r2SCAN+rVV10 + harmonic transition-state theory on rescaled r2SCAN geometries and vibrations predicts that P interstitial migration in titanium monosilicide in Pnma, No. 62 (transport along [001], the axis of lowest mobility) (remark: not checked against measurements; most of the impurity would be trapped at vacancies, so a measured diffusivity would be lower) has a log₁₀[D(100 °C)/(m² s⁻¹)] of -36.5, a log₁₀[D(400 °C)/(m² s⁻¹)] of -23.0, a log₁₀[D(800 °C)/(m² s⁻¹)] of -16.7, an Arrhenius activation energy Ea of diffusion at 400 °C of 2.24 eV and a log10 D0 (D0 in m²/s, T = 400 °C) of -6.2.
PBEsol + harmonic transition-state theory on rescaled r2SCAN geometries and vibrations gives H interstitial migration in titanium silicon carbide in P63/mmc, No. 194 (in the (001) plane, along the overall fastest direction, excluding tunneling) (remark: not checked against measurements) a log₁₀[D(100 °C)/(m² s⁻¹)] of -11.3, a log₁₀[D(400 °C)/(m² s⁻¹)] of -9.2, a log₁₀[D(800 °C)/(m² s⁻¹)] of -8.2, an Arrhenius activation energy Ea of diffusion at 400 °C of 0.35 eV and a log10 D0 (D0 in m²/s, T = 400 °C) of -6.5.
r2SCAN+rVV10 + harmonic transition-state theory on rescaled r2SCAN geometries and vibrations predicts that Ar interstitial migration in Ni2Al3 in P-3m1, No. 164 (easiest diffusion direction, lying in (001)) (remark: not checked against measurements; one saddle of the network is mostly a move of host atoms, with an assumed prefactor; most of the impurity would be trapped at vacancies, so a measured diffusivity would be lower; reaching this path from the most stable site may cost more) has a log₁₀[D(100 °C)/(m² s⁻¹)] of -22.6, a log₁₀[D(400 °C)/(m² s⁻¹)] of -15.6, a log₁₀[D(800 °C)/(m² s⁻¹)] of -12.4, an Arrhenius activation energy Ea of diffusion at 400 °C of 1.16 eV and a log10 D0 (D0 in m²/s, T = 400 °C) of -6.9.
RPBE + harmonic transition-state theory on rescaled r2SCAN geometries and vibrations gives B interstitial migration in platinum dialuminide in Fm-3m, No. 225 (in its equilibrium configuration B kicks out a host Pt atom and occupies its site) (remark: not checked against measurements; the lowest interstitial has a host atom off its site, which may take a high barrier to reach; in the undisturbed crystal it would dissolve less, bind to vacancies much more strongly and perhaps move faster; reaching this path from the most stable site may cost more) a log₁₀[D(100 °C)/(m² s⁻¹)] of -22.5, a log₁₀[D(400 °C)/(m² s⁻¹)] of -15.3, a log₁₀[D(800 °C)/(m² s⁻¹)] of -12.1, an Arrhenius activation energy Ea of diffusion at 400 °C of 1.18 eV and a log10 D0 (D0 in m²/s, T = 400 °C) of -6.5.
PBEsol + harmonic transition-state theory on rescaled r2SCAN geometries and vibrations predicts that C interstitial migration in vanadium disilicide in P6222, No. 180 (easiest diffusion direction, lying in (001)) (remark: not checked against measurements; reaching this path from the most stable site may cost more) has a log₁₀[D(100 °C)/(m² s⁻¹)] of -21.0, a log₁₀[D(400 °C)/(m² s⁻¹)] of -14.5, a log₁₀[D(800 °C)/(m² s⁻¹)] of -11.4, an Arrhenius activation energy Ea of diffusion at 400 °C of 1.09 eV and a log10 D0 (D0 in m²/s, T = 400 °C) of -6.3.
RPBE + harmonic transition-state theory on rescaled r2SCAN geometries and vibrations gives Ar interstitial migration in trimolybdenum silicide in Pm-3n, No. 223 (remark: not checked against measurements; the small cell strains the interstitial, raising its energy; most of the impurity would be trapped at vacancies, so a measured diffusivity would be lower) a log₁₀[D(100 °C)/(m² s⁻¹)] of -12.2, a log₁₀[D(400 °C)/(m² s⁻¹)] of -9.7, a log₁₀[D(800 °C)/(m² s⁻¹)] of -8.6, an Arrhenius activation energy Ea of diffusion at 400 °C of 0.41 eV and a log10 D0 (D0 in m²/s, T = 400 °C) of -6.7.
PBEsol + harmonic transition-state theory on rescaled r2SCAN geometries and vibrations predicts that an extra Cl atom in amorphous Ru80P20 (mean over cells, no tunneling) (remark: not checked against measurements; a most stable site has a host atom moved to another place, and a lower one may have been missed; mostly host atoms move at a saddle, so the prefactor is poor; a site's energy may be too low, if the glass itself settled; for H in metallic glasses such barriers are mostly above the measured ones; a learned potential made the glass; may be off by several orders of magnitude) has a diffusion coefficient at 25 °C as log₁₀(D/(m²/s)) of -48.5, a diffusion coefficient at 100 °C as log₁₀(D/(m²/s)) of -40.2 and a diffusion coefficient at 400 °C as log₁₀(D/(m²/s)) of -25.5.
PBEsol + harmonic transition-state theory on rescaled r2SCAN geometries and vibrations gives S interstitial migration in iridium oxide in P42/mnm, No. 136 (kick-out configuration with S in place of O at the energy minimum, transport along the fastest axis [001]) (remark: not checked against measurements; most of the impurity would be trapped at vacancies, so a measured diffusivity would be lower) a log₁₀[D(100 °C)/(m² s⁻¹)] of -21.9, a log₁₀[D(400 °C)/(m² s⁻¹)] of -14.9, a log₁₀[D(800 °C)/(m² s⁻¹)] of -11.7, an Arrhenius activation energy Ea of diffusion at 400 °C of 1.16 eV and a log10 D0 (D0 in m²/s, T = 400 °C) of -6.2.